Simulation summary

LiCo2F6 [P42nm] / r2SCAN+U / largest sphere-integrated spin magnetisation: 3.12 Bohr magnetons / mean spin splitting ⟨ΔEs⟩ of the filled bands (topmost 1 eV): 0.038 eV / avg. spin splitting (CBM to CBM + 1 eV): 0.040 eV / energy difference E_non-AM − EAM between the most stable non-altermagnetic and altermagnetic orders: 2.2 meV per magnetic atom
Ca2Ru3B5 [C2] / r2SCAN / dNN(B–B): 1.65 Å / nearest-neighbour bond length d(Ru–B): 1.92 Å / nearest-neighbour bond length d(Ca–B): 2.70 Å